DFT results

compound	space group	system	functional	remark	isotropic hyperfine coupling constant a_iso for ¹¹⁵In [MHz]	anisotropic ¹¹⁵In hyperfine interaction constant b (A∥ = a + 2b) [MHz]
bixbyite indium sesquioxide	-	N_O center, charge 0, spin 1/2, about C1 symmetry, nucleus: In with 1 N at 2.13 Å and 5 O at 2.17 to 2.25 Å, 2.13 Å from the atom with the most spin	HSE06 hybrid DFT	the isotropic part lacks core polarization	-194	-1.72
indium gallium zinc oxide (InGaZnO4)	P2/m	(Zn_Ga + Al_Ga) complex, Ga and Zn ordered in rows, charge 0, spin 1/2, about Cs symmetry, nucleus: In with 6 O at 2.15 to 2.23 Å, 4.42 Å from the atom with the most spin, mean of 2 alike	HSE06 hybrid DFT	the isotropic part lacks core polarization	-14.8	0.60